DFT results

| compound | system | functional | remark | initial-state Bader charge of Al (no core hole) [e] | final-state partial charge on Al from Bader analysis, including the charge of the core hole [e] |
|---|---|---|---|---|---|
| bare Al(111) | surface Al atom (bonded to 6 Al, and to F of the adsorbate; 0.4 Å above the adsorbate-free surface's top heavy atom) beside intact adsorbed WF6, coverage 0.91 per nm² | r2SCAN on r2SCAN+rVV10 geometries | partly dissociated, with a bond stretched by over 18%; at best metastable, as a reacted form is lower | 0.78 | -0.38 |
| bare AlN(10-10) | surface Al atom (bonded to 3 N, and to C of the adsorbate; 0.1 Å above the adsorbate-free surface's top heavy atom) beside the adsorbed product of the step ZnEt2 → ZnEt* + Et*, coverage 1.08 per nm² | r2SCAN on r2SCAN+rVV10 geometries | the product may have lower forms | 2.37 | 2.57 |